We ran r²SCAN on scheelite ZrGeO4 and found that its rms displacement along one axis at 298 K (Zr) is 0.054 Å, its rms displacement along one axis at 298 K (Ge) is 0.056 Å and its rms displacement along one axis at 298 K (O) is 0.070 Å. We ran r²SCAN on Ba2MgF6 (P-3m1, #164) and found that its rms displacement along one axis at 298 K (Ba) is 0.087 Å, its rms displacement along one axis at 298 K (Mg) is 0.083 Å and its rms displacement along one axis at 298 K (F) is 0.112 Å. When Y6RhO12 (R-3) is calculated with r²SCAN, the rms displacement along one axis at 298 K (Y) is 0.068 Å, the rms displacement along one axis at 298 K (Rh) is 0.056 Å and the rms displacement along one axis at 298 K (O) is 0.081 Å. When ordered Mg0.5Cd0.5GeP2 (I-4, #82) is calculated with r²SCAN, the rms displacement along one axis at 298 K (Mg) is 0.108 Å, the rms displacement along one axis at 298 K (Cd) is 0.111 Å, the rms displacement along one axis at 298 K (Ge) is 0.086 Å and the rms displacement along one axis at 298 K (P) is 0.091 Å. When Ba2Co(SeO3)2Cl2 (Pnnm, #58) is calculated with r²SCAN+U, the rms displacement along one axis at 298 K (Ba) is 0.103 Å, the rms displacement along one axis at 298 K (Co) is 0.095 Å, the rms displacement along one axis at 298 K (Se) is 0.093 Å, the rms displacement along one axis at 298 K (Cl) is 0.124 Å and the rms displacement along one axis at 298 K (O) is 0.117 Å. We ran r²SCAN on CaS3O10 (P21/c, #14) and found that its rms displacement along one axis at 298 K (Ca) is 0.104 Å, its rms displacement along one axis at 298 K (S) is 0.102 Å and its rms displacement along one axis at 298 K (O) is 0.144 Å. When Al(OH)3 (P212121) is calculated with r²SCAN, the rms displacement along one axis at 298 K (Al) is 0.060 Å, the rms displacement along one axis at 298 K (O) is 0.072 Å and the rms displacement along one axis at 298 K (H) is 0.136 Å. When Rb5TlCl6 (C2/m, #12) is calculated with r²SCAN+rVV10, the rms displacement along one axis at 298 K (Rb) is 0.168 Å, the rms displacement along one axis at 298 K (Tl) is 0.175 Å and the rms displacement along one axis at 298 K (Cl) is 0.175 Å. When Y2Zn17 (R-3m) is calculated with r²SCAN, the rms displacement along one axis at 298 K (Y) is 0.079 Å and the rms displacement along one axis at 298 K (Zn) is 0.095 Å. When Fe3Co4Al (P4/mmm) is calculated with r²SCAN, the rms displacement along one axis at 298 K (Fe) is 0.057 Å, the rms displacement along one axis at 298 K (Co) is 0.057 Å and the rms displacement along one axis at 298 K (Al) is 0.063 Å. When spinel Co2SiO4 is calculated with r²SCAN+U, the rms displacement along one axis at 298 K (Co) is 0.065 Å, the rms displacement along one axis at 298 K (Si) is 0.056 Å and the rms displacement along one axis at 298 K (O) is 0.069 Å. We ran r²SCAN on Dy4Rh7Ge6 (Im-3m) and found that its rms displacement along one axis at 298 K (Dy) is 0.078 Å, its rms displacement along one axis at 298 K (Rh) is 0.066 Å and its rms displacement along one axis at 298 K (Ge) is 0.070 Å. When BaCaCdSb2 (Cmc21, #36) is calculated with r²SCAN+rVV10, the rms displacement along one axis at 298 K (Ba) is 0.115 Å, the rms displacement along one axis at 298 K (Ca) is 0.110 Å, the rms displacement along one axis at 298 K (Cd) is 0.117 Å and the rms displacement along one axis at 298 K (Sb) is 0.102 Å. When Nd4Si2O7Se3 (I41/amd, #141) is calculated with r²SCAN, the rms displacement along one axis at 298 K (Nd) is 0.077 Å, the rms displacement along one axis at 298 K (Si) is 0.067 Å, the rms displacement along one axis at 298 K (O) is 0.089 Å and the rms displacement along one axis at 298 K (Se) is 0.097 Å. We ran r²SCAN+U on Nd2CoPtO6 (P21/c) and found that its rms displacement along one axis at 298 K (Nd) is 0.071 Å, its rms displacement along one axis at 298 K (Co) is 0.070 Å, its rms displacement along one axis at 298 K (Pt) is 0.056 Å and its rms displacement along one axis at 298 K (O) is 0.082 Å. We ran r²SCAN+rVV10 on BiGaAlSe4 (P4/nnc, #126) and found that its rms displacement along one axis at 298 K (Bi) is 0.115 Å, its rms displacement along one axis at 298 K (Ga) is 0.113 Å, its rms displacement along one axis at 298 K (Al) is 0.107 Å and its rms displacement along one axis at 298 K (Se) is 0.110 Å. We ran r²SCAN on W4Ni2C (Fd-3m, #227) and found that its rms displacement along one axis at 298 K (W) is 0.053 Å, its rms displacement along one axis at 298 K (Ni) is 0.061 Å and its rms displacement along one axis at 298 K (C) is 0.060 Å. When SiTe (Cmc21, #36) is calculated with r²SCAN+rVV10, the rms displacement along one axis at 298 K (Si) is 0.114 Å and the rms displacement along one axis at 298 K (Te) is 0.126 Å. We ran r²SCAN+U on Mg14ZnCoO16 (P4/mmm, #123) and found that its rms displacement along one axis at 298 K (Mg) is 0.064 Å, its rms displacement along one axis at 298 K (Zn) is 0.067 Å, its rms displacement along one axis at 298 K (Co) is 0.060 Å and its rms displacement along one axis at 298 K (O) is 0.064 Å. When Mg2Al2Te2S3 (P-3m1, #164) is calculated with r²SCAN+rVV10, the rms displacement along one axis at 298 K (Mg) is 0.119 Å, the rms displacement along one axis at 298 K (Al) is 0.104 Å, the rms displacement along one axis at 298 K (Te) is 0.101 Å and the rms displacement along one axis at 298 K (S) is 0.106 Å. When Ba3CoNb2O9 (P-3m1) is calculated with r²SCAN+U, the rms displacement along one axis at 298 K (Ba) is 0.078 Å, the rms displacement along one axis at 298 K (Co) is 0.069 Å, the rms displacement along one axis at 298 K (Nb) is 0.057 Å and the rms displacement along one axis at 298 K (O) is 0.085 Å. We ran r²SCAN on Sr6MgRu2O12 (C2/m, #12) and found that its rms displacement along one axis at 298 K (Sr) is 0.081 Å, its rms displacement along one axis at 298 K (Mg) is 0.068 Å, its rms displacement along one axis at 298 K (Ru) is 0.055 Å and its rms displacement along one axis at 298 K (O) is 0.091 Å. When Ba2Ni3O8 (C2/m, #12) is calculated with r²SCAN+U, the rms displacement along one axis at 298 K (Ba) is 0.085 Å, the rms displacement along one axis at 298 K (Ni) is 0.067 Å and the rms displacement along one axis at 298 K (O) is 0.087 Å. We ran r²SCAN on CoP (Pnma, #62) and found that its rms displacement along one axis at 298 K (Co) is 0.063 Å and its rms displacement along one axis at 298 K (P) is 0.061 Å.